Calculated properties

[HSE06] ordered Sc2Si0.5Ge1.5O7 (R-3m, No. 166): lowest photon energy hν with α ≥ 10 μm⁻¹ = 6.342 eV, optical reflectance for 589 nm light = 10.91 %, refractive index at 589 nm = 1.987, optical extinction coefficient at a wavelength of 589 nm = 0.000, refractive index at 193 nm = 2.642, optical extinction coefficient at a wavelength of 193 nm = 0.176
[MACE-MPA-0 (machine-learned potential)] Sc5CN4(110) (I4/m, No. 87), 10.1 Å slab: surface energy γ = 1.80 J/m2
[r2SCAN] TiNi2Si3(101) (I4/mmm, No. 139), 3.7 Å slab: mean density of states in a window of roughly ±0.2 eV centred on EF = 0.505 states/eV per atom
[PBEsol] Ca3MgS2O2 (Cmmm, No. 65): cell volume per atom = 17.6 Å³ per atom
[LDA] SnSi2Ge3(010) (Cmc2_1, No. 36), hydrogen-terminated film, 10.5 Å thick: valence band maximum below the vacuum level = 3.68 eV
[PBEsol] CoAgRu (P2/m, No. 10): mean density of states in a window of roughly ±0.4 eV centred on EF = 1.338 states/eV per atom, spin polarization P close to the Fermi level = -27.93 %, largest atomic spin magnetic moment = 1.830 Bohr magnetons
[r2SCAN] GaAl6P2As5 (R3m, No. 160), substitutional Si on the Al site (Si_{Al}) (site 6 of 6), 1/18 substitution (remark: doubtful): calculated largest energy gap near the Fermi level = 1.357 eV
[r2SCAN] B-V2O5 (C2/c), Cl substituting for O (site 1 of 3), 5% Cl: total magnetic moment per cell = 1 Bohr magnetons, largest atomic spin magnetic moment = 0.654 Bohr magnetons
[LDA] CaMn2NAs (Cmcm), neutral Ca vacancy, 30-atom cell (remark: doubtful): total magnetic moment per cell = 0.343 Bohr magnetons, largest atomic spin magnetic moment = 3.491 Bohr magnetons
[r²SCAN+D3(BJ)-ATM] Cu2HfS3(100) (P2_1/m, No. 11), 6.0 Å slab: surface energy γ = 0.45 J/m2
[PBEsol] VMnAl2, (110) film, about 12 Å thick, with In for the outermost Al (remark: doubtful): mean nearest-neighbor separation = 2.490 angstrom, separation of the outermost nuclei along the surface normal = 12.25 angstrom, separation between a replacement atom and the closest atom in the rest of the thin film = 2.729 angstrom
[r2SCAN] Mn4CrSe8 (R-3m), Cd substituting for Mn (site 1 of 2), 1 in 8: substitution energy E_sub = 0.99 eV
[r2SCAN] Ba2SrAl2As4(010) (C2/m, No. 12), 6.2 Å slab: valence band maximum below the vacuum level = 3.24 eV
[r2SCAN] alpha-Si3N4: a-axis length = 7.752 angstrom, cell parameter along the c axis = 5.619 angstrom [experimental value: a = 7.748, c = 5.618 Å (α, 298 K)]
[r2SCAN] Ni3ZnAl2 (P4/mmm, No. 123): cell volume per atom = 11.7 Å³ per atom
[r2SCAN] NbMoCr3C2 (Cm, No. 8): density = 8.164 g/cm^3, mean nearest-neighbor separation = 2.126 angstrom, a-axis length = 8.533 angstrom, b = 2.921 angstrom, cell parameter along the c axis = 6.634 angstrom, ∠(a, c) of the conventional cell = 114.8 degrees
[HSE06] VNiGe (Pnma): mean density of states in a window of roughly ±0.4 eV centred on EF = 0.509 states/eV per atom
[r²SCAN+rVV10] Sn3PtS4Se4 (P3m1, No. 156), substitutional Al on the Sn site (Al_{Sn}) (site 1 of 3), 1/9 substitution: substitution energy E_sub = -0.65 eV
[r²SCAN+rVV10] oP10-CrB4: mean density of states in a window of roughly ±0.2 eV centred on EF = 0.076 states/eV per atom
[r2SCAN] Al2B3P4As(11-20) (R3m, No. 160), 5.2 Å slab (remark: doubtful: the cells may differ in a second way, such as a distortion that only some of them made, so their differences needn't come from the stated change): minimum interatomic distance = 1.829 angstrom
[r2SCAN] Mg4RhCu3 (P4/mmm, No. 123), neutral Cu vacancy (V_{Cu}) (site 1 of 3), supercell size: 32 atoms: mean radial shift ⟨Δr⟩ of the defect's first neighbours (negative if inward) = -0.044 angstrom, maximum displacement of a host atom from its unrelaxed position = 0.094 angstrom
[r2SCAN] MgPd2As (Cmcm), (001) surface, 14.4 Å film: surface energy γ = 1.34 J/m2
[PET-OMat-S (machine-learned potential)] PdNi7 (R-3m, No. 166): C44 = 74.89 GPa, νH = 0.310
[r²SCAN+D3(BJ)-ATM] YTaO4 (Pmn2_1, No. 31), neutral O vacancy (V_{O}) (3-fold site), vs. pure elements, 24 atoms/cell: formation enthalpy = 6.54 eV